Calculated properties

- monoclinic HfO2(001) film on an amorphous SiO2 substrate, O atom (bonded to 1 Si at 1.62 Å and 2 Hf at 2.12 to 2.23 Å; at the interface) in a stack: hybrid DFT (HSE06) (remark: one small model of the interface) intrinsic-atomic-orbital (IAO) charge of O (ground state) -0.86 e
- non-crystalline Al2O3 layer over a non-crystalline InGaZnO4 underlayer, O atom (bonded to 3 Al at 1.79 to 1.81 Å; 2.8 Å from the defect's centre; 1.5 Å into the amorphous Al2O3 from the interface) at an O vacancy with added N (charge -1; 0.1 Å into the amorphous InGaZnO4 from the interface) in a stack: hybrid DFT (HSE06) (remark: one small model of the interface; includes a wider rearrangement of the stack) intrinsic-atomic-orbital (IAO) charge of O (ground state) -0.90 e
- SiO2 on (110) silicon, O atom (bonded to 2 Si at 1.58 to 1.80 Å with an angle of 132°; 0.0 Å from the defect's centre; 5.8 Å into the amorphous SiO2 from the interface) at an O dangling bond (backed by one Si) (charge -1; 5.8 Å into the amorphous SiO2 from the interface) in a stack: hybrid DFT (HSE06) (remark: one small model of the interface; atoms move off their sites) intrinsic-atomic-orbital (IAO) charge of O (ground state) -0.94 e
- orthorhombic Hf0.5Zr0.5O2(100) film on an amorphous SiO2 substrate, O atom (bonded to 1 Si at 1.69 Å, 1 Zr at 2.09 Å and 1 Hf at 2.10 Å; 0.1 Å into the orthorhombic Hf0.5Zr0.5O2 from the interface) in a stack: hybrid DFT (HSE06) (remark: one small model of the interface; the alloy is an ordered stand-in) intrinsic-atomic-orbital (IAO) charge of O (ground state) -0.82 e
- HfSiO4 on (001) silicon, O atom (bonded to 1 Si at 1.61 Å and 1 Hf at 1.93 Å with an angle of 169°; 0.7 Å into the amorphous HfSiO4 from the interface) in a stack: hybrid DFT (HSE06) (remark: one small model of the interface) intrinsic-atomic-orbital (IAO) charge of O (ground state) -0.81 e
- amorphous SiO2 on amorphous InGaZnO4, O atom (bonded to 1 Si at 1.60 Å and 1 In at 2.01 Å with an angle of 136°; 1.5 Å from the defect's centre; 1.1 Å into the amorphous SiO2 from the interface) at interstitial H (charge +1; at the interface) in a stack: hybrid DFT (HSE06) (remark: one small model of the interface; includes a wider rearrangement of the stack) intrinsic-atomic-orbital (IAO) charge of O (ground state) -0.90 e
- SiO2 on the polar faces of 4H-SiC (model 3), O atom (bonded to 2 Si at 1.61 to 1.66 Å with an angle of 145°; 3.6 Å from the defect's centre; 1.6 Å into the amorphous SiO2 from the interface at the C face (000-1) of 4H-SiC) at interstitial C (charge 0; 0.4 Å into the amorphous SiO2 from the interface at the C face (000-1) of 4H-SiC) in a stack: hybrid DFT (HSE06) (remark: one small model of the interface; a lower structure may be missing) intrinsic-atomic-orbital (IAO) charge of O (ground state) -0.90 e
- SiO2 on Si0.75Ge0.25(110) strained to Si, O atom (bonded to 2 Si at 1.58 to 1.66 Å with an angle of 136°; 1.6 Å from the defect's centre; 1.8 Å into the amorphous SiO2 from the interface) at a Si dangling bond (backed by two O and one Si) (charge +1; 1.0 Å into the amorphous SiO2 from the interface) in a stack: hybrid DFT (HSE06) (remark: one small model of the interface) intrinsic-atomic-orbital (IAO) charge of O (ground state) -0.87 e
- amorphous Al2O3 on amorphous InGaZn4O7, O atom (bonded to 4 Zn at 1.93 to 2.28 Å; 1.4 Å into the amorphous InGaZn4O7 from the interface) in a stack: hybrid DFT (HSE06) (remark: one small model of the interface) intrinsic-atomic-orbital (IAO) charge of O (ground state) -1.35 e
- non-crystalline ZrO2 layer over a non-crystalline Al2O3 underlayer, O atom (bonded to 1 H at 0.98 Å and 2 Al at 1.77 to 1.92 Å; bonded to the added H; 2.6 Å into the amorphous Al2O3 from the interface) at interstitial H (charge +1; 1.6 Å into the amorphous Al2O3 from the interface) in a stack: hybrid DFT (HSE06) (remark: one small model of the interface) intrinsic-atomic-orbital (IAO) charge of O (ground state) -0.77 e
- Al2O3 film on the Al0.25Ga0.75N(0001) substrate, O atom (bonded to 2 Al at 1.78 to 1.96 Å and 1 Ga at 1.94 Å; 1.1 Å into the amorphous Al2O3 from the interface at the Ga face (0001) of Al0.25Ga0.75N) in a stack: hybrid DFT (HSE06) (remark: one small model of the interface; the glass has partly ordered) intrinsic-atomic-orbital (IAO) charge of O (ground state) -0.82 e